Calculated properties

Zr3Ru3Ge2Si [P-62m, no. 189] by HISS -> density of states within about 0.4 eV of the Fermi energy 0.306 states/eV per atom
PdAu [Pmma, no. 51], point defect V(Pd)^×, 32 atoms/cell by r²SCAN -> density of states within about 0.4 eV of the Fermi energy 0.810 states/eV per atom